Computed values

| Formula | Space group | System | Method | Result |
|---|---|---|---|---|
| WZrSe<sub>4</sub> | - | 2D sheet | GGA-PBE | electronic density of states near the Fermi level (within about 0.2 eV) 0.496 states/eV per atom |
| Cs<sub>2</sub>PbO<sub>3</sub> | Cmc2<sub>1</sub> | at 1 GPa | GGA-PBEsol | volume 21.7 Å^3/atom |